First-principles data

We ran PBEsol on CaCd2ZnTe4 [R3m] (remark: doubtful) and found that its ε_∞ (isotropic average) is 7.741 and its polarization-averaged long-wavelength refractive index is 2.782.
We ran PBEsol on Nb₃Pd₂ [I4/mmm] (-1.5% biaxial strain in the (001) plane) and found that its volume per atom is 15.8 Å³ per atom.
When Rb₂In₂PbSn [P4mm] (+1.8% shear strain between [001] and [110]) is calculated with r²SCAN, the mean nearest-neighbour distance is 3.274 Å, the min. Rb–1NN distance is 3.698 Å and the largest Rb–ligand distance in the first coordination shell is 4.105 Å.
When CsCaP [P4/nmm] (+1% biaxial strain in the (001) plane) is calculated with PBEsol, the volume per atom is 33.8 Å³ per atom.
When La₃GaO [P4/mmm] is calculated with HSE06, the softest optical mode frequency at q = 0 (negative if unstable) is 70.78 cm-1.
When Cu₂STe [P-4m2] (+0.8% biaxial strain in the (100) plane) is calculated with SCAN, the N(E) within ~0.2 eV of E_F is 0.593 states/eV per atom and the average electron speed at the Fermi level is 4.840 10⁵ m/s.
We ran HSE06 on HfCu₅Al₄ [P4/mmm] and found that its theoretical E_g is 0.00 eV.
When PtRh [R-3m] is calculated with r²SCAN, the N(E) within ~0.2 eV of E_F is 1.658 states/eV per atom, the average electron speed at the Fermi level is 4.375 10⁵ m/s, the ħω_p (directional average) is 8.758 eV, the basal-plane Drude plasma energy ħω_p is 8.563 eV, the ω_p ∥ c is 9.134 eV and the orientationally averaged ρλ figure of merit is 3.591 10⁻¹⁶ Ω m².